DFT results

* H abstraction from N2H4* to give NH2NH* and H* on Mo(110) bearing 1.7 PhEt per nm², 1.75 nm² cell, PhEt: ethylbenzene: harmonic transition-state theory on r²SCAN+rVV10//rev-vdW-DF2 (remark: the same calculation in rev-vdW-DF2 missed its lab check on clean surfaces' barriers; the search may have missed a lower arrangement of the layer) log10 of the rate constant of the forward reaction in s⁻¹ at 200 °C 10.2, log10 of the rate constant of the forward reaction in s⁻¹ at 300 °C 10.7, log10 of the rate constant of the forward reaction in s⁻¹ at 400 °C 11.1, log10(k_rev/s⁻¹) at 300 °C, per site at unit coverages -3.7
* surface reaction CH2CHCHCH2_ads → CH2CHCCH2_ads + H_ads on single-crystal Ir(111): harmonic transition-state theory on rev-vdW-DF2 (remark: this method missed its lab check on barriers) log10 of the rate constant of the forward reaction in s⁻¹ at 200 °C 11.4, log10 of the rate constant of the forward reaction in s⁻¹ at 300 °C 11.7, log10 of the rate constant of the forward reaction in s⁻¹ at 400 °C 11.9, log10(k_rev/s⁻¹) at 300 °C, per site at unit coverages 7.5, log10 of the reactive sticking probability at 300 °C 0.0
* SiF3N(CH3)2_ads → SiF2N(CH3)2_ads + F_ads on silicon-terminated TaSi2(10-12): harmonic transition-state theory on RPBE//rev-vdW-DF2 (remark: DFT didn't follow the whole path; the reactant is unbound in this method, so this means little) log10 of the rate constant of the forward reaction in s⁻¹ at 200 °C 1.3, log10 of the rate constant of the forward reaction in s⁻¹ at 300 °C 3.1, log10 of the rate constant of the forward reaction in s⁻¹ at 400 °C 4.3
* breakdown of CH2C(C)CH2 already adsorbed on ruthenium (10-11) into CH2CC* and CH2*: harmonic transition-state theory on optB88-vdW//rev-vdW-DF2 (remark: the same calculation in rev-vdW-DF2 missed its lab check on barriers) log10 of the rate constant of the forward reaction in s⁻¹ at 200 °C 5.4, log10 of the rate constant of the forward reaction in s⁻¹ at 300 °C 6.8, log10 of the rate constant of the forward reaction in s⁻¹ at 400 °C 7.8, log10(k_rev/s⁻¹) at 300 °C, per site at unit coverages 5.7
* AlH2_ads → AlH_ads + H_ads on aluminum-terminated RuAl(100): harmonic transition-state theory on optB88-vdW//rev-vdW-DF2 (remark: the same calculation in rev-vdW-DF2 missed its lab check on barriers) log10 of the rate constant of the forward reaction in s⁻¹ at 200 °C 5.2, log10 of the rate constant of the forward reaction in s⁻¹ at 300 °C 6.6, log10 of the rate constant of the forward reaction in s⁻¹ at 400 °C 7.5, log10(k_rev/s⁻¹) at 300 °C, per site at unit coverages 10.0
* surface reaction RhCl(PF3)2(ads) + H(ads) → Rh(PF3)2(ads) + HCl(ads) on Rh(111): harmonic transition-state theory on optB88-vdW//rev-vdW-DF2 (remark: the same calculation in rev-vdW-DF2 missed its lab check on barriers; probably too high; only an estimate, as no saddle converged) log10 of the forward rate constant in site⁻¹ s⁻¹ at 200 °C and unit coverages 0.2, log10 of the forward rate constant in site⁻¹ s⁻¹ at 300 °C and unit coverages 3.0, log10 of the forward rate constant in site⁻¹ s⁻¹ at 400 °C and unit coverages 5.0, log10(k_rev/s⁻¹) at 300 °C, per site at unit coverages 13.1
* CHNH_ads → HCN_ads + H_ads on aluminum-terminated Al3Ti(110): harmonic transition-state theory on RPBE//rev-vdW-DF2 log10 of the rate constant of the forward reaction in s⁻¹ at 200 °C 3.6, log10 of the rate constant of the forward reaction in s⁻¹ at 300 °C 5.3, log10 of the rate constant of the forward reaction in s⁻¹ at 400 °C 6.6, log10(k_rev/s⁻¹) at 300 °C, per site at unit coverages 5.7
* the reaction cyclo[CH(SiI)CHCHCHCH]* → cyclo[CH(Si)CHCHCHCH]* + I* on Si-terminated tetragonal MoSi2(112): harmonic transition-state theory on optB88-vdW//rev-vdW-DF2 (remark: the same calculation in rev-vdW-DF2 missed its lab check on barriers; close to its periodic image, so may depend on the cell's size; the saddle is mainly another motion than the bond's breaking) log10 of the rate constant of the forward reaction in s⁻¹ at 200 °C 7.4, log10 of the rate constant of the forward reaction in s⁻¹ at 300 °C 8.5, log10 of the rate constant of the forward reaction in s⁻¹ at 400 °C 9.3, log10(k_rev/s⁻¹) at 300 °C, per site at unit coverages 8.4
* reaction CHNH2* → NH2* + CH* on Si/Ti-terminated C54-TiSi2(131) (axes a < b < c): harmonic transition-state theory on optB88-vdW//rev-vdW-DF2 (remark: the same calculation in rev-vdW-DF2 missed its lab check on barriers) log10 of the rate constant of the forward reaction in s⁻¹ at 200 °C 6.5, log10 of the rate constant of the forward reaction in s⁻¹ at 300 °C 7.7, log10 of the rate constant of the forward reaction in s⁻¹ at 400 °C 8.6, log10(k_rev/s⁻¹) at 300 °C, per site at unit coverages 0.2
* surface reaction CH3C(CH2)OH_ads → CH2C(CH2)OH_ads + H_ads on single-crystal Cu(111): harmonic transition-state theory on r²SCAN+rVV10//rev-vdW-DF2 (remark: the same calculation in rev-vdW-DF2 missed its lab check on barriers) log10 of the rate constant of the forward reaction in s⁻¹ at 200 °C 2.5, log10 of the rate constant of the forward reaction in s⁻¹ at 300 °C 4.2, log10 of the rate constant of the forward reaction in s⁻¹ at 400 °C 5.4, log10(k_rev/s⁻¹) at 300 °C, per site at unit coverages 6.0, log10 of the reactive sticking probability at 300 °C -5.2
* H dissociation step SiH2N(C(CH3)(NCH(CH3)2))(CH(CH3)2)(ad) → SiHN(C(CH3)(NCH(CH3)2))(CH(CH3)2)(ad) + H(ad) on the Co/Si-terminated CoSi2(110) slab: harmonic transition-state theory on optB88-vdW//rev-vdW-DF2 (remark: the same calculation in rev-vdW-DF2 missed its lab check on barriers) log10 of the rate constant of the forward reaction in s⁻¹ at 200 °C 11.2, log10 of the rate constant of the forward reaction in s⁻¹ at 300 °C 11.7, log10 of the rate constant of the forward reaction in s⁻¹ at 400 °C 12.0, log10(k_rev/s⁻¹) at 300 °C, per site at unit coverages 11.2